First-principles data

| crystal | symmetry | case | method | remark | work function Φ [eV] | experiment |
|---|---|---|---|---|---|---|
| Pt3Ni5 | P4/mmm | (110) face, 7.5 Å slab | HSE06 hybrid DFT | doubtful | 4.75 | - |
| Ta5Cr | C2/m | (100) face, 9.7 Å slab | r2SCAN meta-GGA | - | 3.91 | - |
| MgYAuAg | - | (110) thin film, thickness ≈ 7 Å | r2SCAN meta-GGA | - | 3.51 | - |
| Y5Bi4S | I4/m | (001) face, 6.1 Å slab | HSE03 | - | 3.56 | - |
| Ca3IrSn3 | C2/m | (110) face, 8.4 Å slab | HSE06 hybrid DFT | - | 2.46 | - |
| B4PAs2Sb | R3m | (11-20) face, 5.1 Å slab | HSE06 hybrid DFT | doubtful | 5.59 | - |
| TiW2Mn | - | (110) thin film, thickness ≈ 9 Å, Hf substituted for the outermost Ti | r2SCAN meta-GGA | doubtful | 4.58 | - |
| rutile vanadium(IV) oxide | - | (101) face, 11.9 Å slab | HSE03 | - | 5.59 | VO2 (P21/c): work function 4.81 eV |
| SrScIn | P4/nmm | (100) face, 7.4 Å slab | rMS-RPBEl | - | 3.11 | - |
| BaPtZn | P63/mmc | (11-20) surface, 6.6 Å film | DFT (PBEsol) | - | 3.03 | - |
| BaScSn | P4/nmm | (100) face, 5.0 Å slab | r²SCAN+rVV10 | - | 2.73 | - |
| V5MoMn4 | P4/mmm | (101) face, 5.6 Å slab | DFT (PBEsol) | - | 4.09 | - |
| MgLaZn2In | I-4m2 | (100) surface, 6.6 Å film | r2SCAN meta-GGA | - | 3.66 | - |
| V3Rh2Pt | P4/mmm | (110) face, 3.8 Å slab | HSEsol | - | 4.71 | - |
| Au3Ag2Zn2 | C2/m | (001) face, 12.6 Å slab | r2SCAN meta-GGA | - | 4.79 | - |
| eta-AuSn4 | Ccce | (001) surface, 6.5 Å film | DFT (PBEsol) | - | 4.06 | - |
| CsPtF6 | R-3m | (11-20) face, 12.0 Å slab | DFT (PBEsol) | - | 7.84 | - |
| La3Fe2N3P2 | I4/mmm | (100) face, 5.6 Å slab | HSE06 hybrid DFT | doubtful: the cells may differ in a second way, such as a distortion that only some of them made, so their differences needn't come from the stated change | 2.71 | - |
| In3Se2S2 | C2/m | (001) face, 13.3 Å slab | r2SCAN meta-GGA | - | 4.63 | - |
| Hf4VC5 | - | (001) thin film, around 11 Å thick, {100} surface in the parent cubic setting, substitutional Ge on the outermost C sites | r2SCAN meta-GGA | - | 4.33 | - |
| NbNi2Te2Se | P2_1/m | 2D slab, 2 layers thick | SCAN+rVV10 | - | 4.81 | - |
| Co2In3 | P-3m1 | (0001) face, 10.5 Å slab | r2SCAN meta-GGA | - | 4.32 | - |
| SrMgSi | Pnma | (100) face, 11.6 Å slab | DFT (PBEsol) | - | 4.18 | - |
| Zr2CoSi | Pmc21 | (010) surface, 5.3 Å film | optB88-vdW | - | 4.11 | - |
| hexagonal chromium disilicide | - | (0001) face, 8.4 Å slab | DFT (PBEsol) | - | 4.29 | CrSi2 (P6222): work function 3.7 eV |
| Sr2Cu3O5 | Cmmm | (100) face, 7.8 Å slab | HSE06 hybrid DFT | - | 4.61 | - |
| Ta3W2Mo3 | Immm | (100) surface, 6.4 Å film | HSE06 hybrid DFT | doubtful: the cells may differ in a second way, such as a distortion that only some of them made, so their differences needn't come from the stated change | 3.95 | - |
| Sc3Ru2Ni | P4/mmm | (110) face, 4.5 Å slab | r2SCAN meta-GGA | - | 3.95 | - |
| Y2Au2Sn | P42/mnm | (101) surface, 10.7 Å film | EV93 | - | 3.10 | - |
| Mg2MnPd3 | P-3m1 | (10-10) face, 11.4 Å slab | DFT (PBEsol) | not the ground state | 4.04 | - |
| TiAgAl2 | P4mm | (110) face, 8.4 Å slab | r²SCAN+SOC | - | 4.10 | - |
| LaPdZn2Si | Imm2 | (010) face, 8.6 Å slab | DFT (PBEsol) | - | 3.52 | - |